[r2SCAN] Na2H2Te (C2/c): mh* (6° from c*) = 1.2 m_0, mh* (∥ b) = 1.9 m_0, hole mass 6° off the a-axis = 2.6 m_0